{"compound": "amorphous In-Ga-Zn-O (In:Ga:Zn = 1:4:1)", "system": "In atom (bonded to 4 O; 3.24 Å from the defect) at an O vacancy holding two H (charge 0; as two H on metals; the missing O was bonded to 3 Ga; nearest metals Ga at 2.1 Å, Ga at 2.3 Å, Ga at 2.9 Å, Zn at 3.0 Å and Ga at 3.2 Å)", "method": "r2SCAN", "remark": "not checked against measurements; a learned potential made the glass; includes a lasting rearrangement of the glass; with the core hole its sign may differ", "In 1s binding energy shift in the initial-state approximation, relative to the In mean in the pristine film [eV]": 0.30, "initial-state In 1s core-level binding energy shift relative to the same atom in the defect-free structure [eV]": -0.07}
{"compound": "p(2×2)-reconstructed Ge(100) slab (initially adsorbate-free, tilted dimers) with HCl added at an areal density of 1.6 nm⁻²", "system": "recoil ejection of Cl from the surface, outermost Cl atom with 1 Cl-Ge bond to the surface, recoil along the outward surface normal, 1.28 nm² cell, 0 K", "method": "r2SCAN", "remark": "Bader's method divides the host's own bonds unreliably", "mean Bader charge on the bonded Ge neighbors before the kick [e]": 0.45}